Computed values

We ran BSE on r²SCAN on CsLiGaF5 (C2/c, no. 15) and found that its linear dichroism at the Li 1s absorption edge is 21.80 Mb and its BSE core-exciton binding energy of the first Li K-edge peak is 1.9 eV.